Computed values

formula  symmetry  system  method  remark  cell volume per atom [Å3/atom]
B2 RhAl  Pm-3m  +2% biaxial strain in the (110) plane  r²SCAN  -  14
monoclinic CdTeSe$_{2}$  C2/m  -  rev-vdW-DF2  doubtful  26